First-principles data

| Formula | Space group | Case | Theory | Result |
|---|---|---|---|---|
| Ca2Ir4ZnSi3 | P-4m2 | Al at the Si position (AlSi) (4-fold site), on 1 of 9 sublattice sites | DFT (LDA) | density of states within about 0.4 eV of the Fermi energy 0.330 states/eV per atom |
| ordered ZnSe0.25Te0.75 | Cm | - | DFT-PBEsol | θ_D from the mean sound velocity 231.0 K |